According to DFT-r2SCAN, Ba3SeO6 in R-3 has a formation energy from the elements of -2.23 eV per atom. At the DFT-r2SCAN level, Fe1 Li1 O7 P2 in #2 shows a formation energy from the elements of -2.25 eV per atom. At the r2SCAN+U+rVV10 level, Fe18 H4 O29 in #5 shows a formation energy from the elements of -1.60 eV per atom. At the r2SCAN+U level, Mn2TiWO6 in P1 shows a formation energy from the elements of -2.38 eV per atom. According to r2SCAN+rVV10, F8 Ge1 Hf1 in #15 has a formation energy from the elements of -3.28 eV per atom. At the r2SCAN+rVV10 level, Al1 Ga1 Se2 Te1 in #9 shows a formation energy from the elements of -0.69 eV per atom. At the r2SCAN+rVV10 level, Cu2 Mo1 Te5 in #187 shows a formation energy from the elements of -0.01 eV per atom. At the r2SCAN+rVV10 level, N1 O4 Zr1 in #2 shows a formation energy from the elements of -1.97 eV per atom. According to r2SCAN+rVV10, Cd1 Ga2 Sb4 Sn1 in #82 has a formation energy from the elements of -0.12 eV per atom. According to r2SCAN+U, Al1 Fe2 O6 V1 in #1 has a formation energy from the elements of -2.29 eV per atom. At the DFT-r2SCAN level, ScIrH3 in P-3m1 shows a formation energy from the elements of -0.50 eV per atom. According to r2SCAN+rVV10, B1 C8 Rb1 in #189 has a formation energy from the elements of -0.09 eV per atom.